First-principles data

[Zr(C6H5O3)(OH)(H2O)4]2+ in water, pentagonal bipyramidal, singlet, ligand bound by 1 carbonyl O and 1 phenolic O; ligand, in any protonation state: maltolate by B3LYP-D4/C-PCM with no outer waters => d(Zr–O_phenolic) 2.101 angstrom, Zr–O (ligand carbonyl) bond distance 2.185 angstrom, Zr–OH bond length 1.925 angstrom, d_min(Zr–OH2) 2.254 angstrom, longest Zr–water bond distance 2.314 angstrom